Calculated properties

Within r2SCAN+rVV10, a substrate-free ZrO2 film with a thickness of 5 cation layers, cut parallel to the (111) plane of the polar Pca21 crystal (polar axis c, at +3% biaxial strain, bare) (remark: not checked against measurements) is found to have a mean bond length in cation layer 1 (counted from the polarization's positive face) of 2.121 Å, a mean bond length in cation layer 2 (counted from the polarization's positive face) of 2.138 Å, a mean bond length in cation layer 3 (counted from the polarization's positive face) of 2.139 Å, a mean bond length in cation layer 4 (counted from the polarization's positive face) of 2.143 Å and a mean bond length in cation layer 5 (counted from the polarization's positive face) of 2.127 Å. a free-standing (111) film of 5 cation layers cut from polar orthorhombic (Pca21) HfO2 (polar axis c, with 4 × (O replaced by 2 F) on each face per 45 Å² cell) was studied in r2SCAN+rVV10 (remark: not checked against measurements), where its mean bond length in cation layer 1 (counted from the polarization's positive face) equals 2.083 Å, its mean bond length in cation layer 2 (counted from the polarization's positive face) equals 2.125 Å, its mean bond length in cation layer 3 (counted from the polarization's positive face) equals 2.122 Å, its mean bond length in cation layer 4 (counted from the polarization's positive face) equals 2.104 Å and its mean bond length in cation layer 5 (counted from the polarization's positive face) equals 2.090 Å. a free-standing Hf0.5Zr0.5O2 slab (parent phase: monoclinic P21/c, orientation: (-111), cation layers: 5) (Hf and Zr in alternate planes, with 4 × (O replaced by 2 F) on each face per 44 Å² cell) was studied in r2SCAN+rVV10 (remark: not checked against measurements), where its mean bond length in cation layer 1 (counted from the face with the higher vacuum level) equals 2.103 Å, its mean bond length in cation layer 2 (counted from the face with the higher vacuum level) equals 2.135 Å, its mean bond length in cation layer 3 (counted from the face with the higher vacuum level) equals 2.134 Å, its mean bond length in cation layer 4 (counted from the face with the higher vacuum level) equals 2.132 Å and its mean bond length in cation layer 5 (counted from the face with the higher vacuum level) equals 2.105 Å.